DFT results

third transition state in the aqueous cleavage of the In-O bond of In(OH)2(H2O)-OZn(OH)(H2O)2 (a cluster model of an oxide of In, Ga, Zn or Sn, such as IGZO or ITO) by F⁻, 3 further explicit waters, etchant at 1 mol/L, a path on which the metal first binds the new group; at this point: In-O breaks by ωB97M-V/SMD//B3LYP-D4 -> In-O Wiberg bond order (bond to the leaving group) 0.06, IAO partial charge of the central In 1.54 e, partial charge on the leaving oxygen from intrinsic atomic orbital analysis -0.85 e
β-Si₃N₄(0001) with 6.0 × 10¹⁴ F/cm² and 6.0 × 10¹⁴ NH/cm², after taking up 4.0 × 10¹⁴ HF/cm², removal of one surface atom as SiF4(g), A = 1.50 nm² per surface cell by r2SCAN+rVV10 (remark: not checked against measurements; a rebuilt layer, which a real surface needn't reach; an upper bound) -> removal energy of the most easily removed site found, with surface species providing any ligands 3.60 eV
amorphous In-Ga-Zn-O (In:Ga:Zn = 2:1:3), O atom (bonded to 3 In; to 3 In and 1 Zn without the defect; 2.60 Å from the defect) at an O vacancy (charge +2; the missing O was bonded to 3 In and 1 Ga; nearest metals In at 2.2 Å, In at 2.3 Å, In at 2.5 Å, Ga at 2.6 Å and Ga at 3.1 Å) by r²SCAN (remark: such values missed their lab check; a learned potential made the glass) -> C_Q (e²qQ/h) of ¹⁷O 4.67 MHz, quadrupole asymmetry parameter η 0.56
ferroelectric o-phase (Pca21) HfO₂ (001) layer between two grounded W (110) contacts, 8 cation planes thick, bcc W strained to fit the film, abrupt single-domain model, polarization counted from cubic fluorite, with 1/2 H added for each outermost cation at its top interface, polarized away from the top interface by RPBE on r2SCAN+rVV10 geometries (remark: not checked against measurements) -> Φn(top interface) − Φn(stoichiometric top interface) 0.14 eV
Al₃Ti in I4/mmm, tetragonal, self-supporting film (orientation (112), thickness 2.97 nm), Al3Ti-type (D0₂₂), 13 atomic layers, at 300 K, current direction [1-10] by r²SCAN (remark: not checked against measurements; magnetic here, unlike the bulk, perhaps spuriously; functionals differ widely on its moments) -> ballistic electrical conductance per unit transverse length 11.7 G₀/nm, G_ballistic/A 0.306 ×10¹⁵ S/m², ballistic conductance per area normalized to the bulk value 0.619, ratio of electrical conductivity to that of the bulk for a common constant relaxation time 0.391, majority-spin ballistic conductance fraction G_maj/(G_maj + G_min) 50 %
amorphous InGaO_x (In/Ga = 3/1), In atom (bonded to 5 O at 2.07 to 2.36 Å), non-defective cell, melt-quench realization 5 by r2SCAN with semicore states (remark: such values missed their lab check, which had only other elements; a learned potential made the glass) -> indium-115 quadrupolar coupling C_Q 279 MHz
TiSi₂ in Cmcm, orthorhombic, interstitial B diffusion, pathway passes through substitutional B on the Si site, with the Si atom kicked out by PBEsol on rescaled r2SCAN geometries (remark: not checked against measurements; one hop wasn't confirmed by a DFT saddle, so a barrier may be higher; reaching this path from the most stable site may cost more) -> migration barrier for 3D diffusion without ZPE correction 1.74 eV, Em for 3D diffusion (incl. r2SCAN ZPE) 1.68 eV
amorphous GaZnO_x (Ga/Zn = 2/1), O atom (neighbours Ga at 1.76 Å (which has 4 O), Ga at 1.77 Å (4 O); 3.58 Å from the defect) at an O vacancy (charge +2; the missing O was bonded to 3 Ga and 1 Zn; nearest metals Ga at 2.4 Å, Ga at 2.4 Å, Ga at 2.5 Å, Zn at 2.7 Å and Zn at 3.0 Å) by HSE06 on r2SCAN geometries (remark: such values missed their lab check; a learned potential made the glass; includes a lasting rearrangement of the glass) -> C_Q (e²qQ/h) of ¹⁷O 4.98 MHz, quadrupole asymmetry parameter η 0.88